First-principles data

Compound, Symmetry, Functional, Density ρ [g/cm3], Cohesion energy [eV/atom]
NaLuF4, R-3m, r2SCAN, 5.71, 5.38